Calculated properties

compound & symmetry & theory & result & observed \\
\hline
half-Heusler DyNiBi & - & HSE06 & electronic permittivity 17.7; refractive index 4.21; birefringence 0.000; reflectance below the gap 0.380; electronic polarisability 13.4 Å³ per formula unit & - \\
2H-AgInO2 & P63/mmc & HSE06 & electronic permittivity 4.60; refractive index 2.14; birefringence 0.060; reflectance below the gap 0.133; electronic polarisability 7.68 Å³ per formula unit & - \\
Ge1 Mg6 Sn2 & P-3m1, trigonal & r²SCAN & electronic permittivity 14.8; ionic permittivity 7.08; refractive index 3.85; birefringence 0.012; reflectance below the gap 0.345; electronic polarisability 42.9 Å³ per formula unit & - \\
Sr4(CN2)N2 & Pnma & HSE06 & electronic permittivity 4.49; refractive index 2.12; birefringence 0.091; reflectance below the gap 0.129; electronic polarisability 21.7 Å³ per formula unit & - \\
Ca1 O6 Te1 Ti1 & P312, trigonal & r²SCAN & electronic permittivity 3.91; ionic permittivity 9.76; refractive index 1.98; birefringence 0.330; reflectance below the gap 0.108; electronic polarisability 13.6 Å³ per formula unit & - \\
tricalcium silicate (Ca$_3$SiO$_5$) & P6$_3$mc, hexagonal & r²SCAN & electronic permittivity 3.01; ionic permittivity 6.98; refractive index 1.73; birefringence 0.003; reflectance below the gap 0.072; electronic polarisability 11.7 Å³ per formula unit & Ca3SiO5 (alite): refractive index = 1.718 (at 589 nm); Ca3SiO5 (phase not stated): size of the birefringence = 0.009 \\
Na2Li3CoO4 & Pnnm & r2SCAN+U and HSE06 & electronic permittivity 3.13; ionic permittivity 6.38; refractive index 1.77; birefringence 0.041; reflectance below the gap 0.077; electronic polarisability 10.4 Å³ per formula unit & - \\
Bi2 O7 Y2 & Cm, monoclinic & HSE06 & electronic permittivity 4.67; refractive index 2.16; birefringence 0.107; reflectance below the gap 0.135; electronic polarisability 20.8 Å³ per formula unit & - \\